We ran RPBE on rescaled PBEsol geometries on adsorbed atomic S on the (110) surface of Mo in Im-3m (unreconstructed, with the step along [1-11], on the vicinal (5 4 -1) surface with terraces 11.5 Å wide, one S per 8.1 Å of step) (remark: the same calculation in r2SCAN+rVV10 missed its lab check) and found that its energy gain on moving from the preferred terrace site to the preferred step site (positive if more stable at the step) is -0.08 eV, its step energy change Δβ per unit length (S moved from terrace to step) is 9 meV/Å, its log₁₀(θ_step/θ_terrace) for the most favorable step and terrace sites in the dilute Boltzmann limit at 25 °C is -1.3, its log₁₀(θ_step/θ_terrace) for the most favorable step and terrace sites in the dilute Boltzmann limit at 200 °C is -0.8 and its log₁₀(θ_step/θ_terrace) for the most favorable step and terrace sites in the dilute Boltzmann limit at 400 °C is -0.6.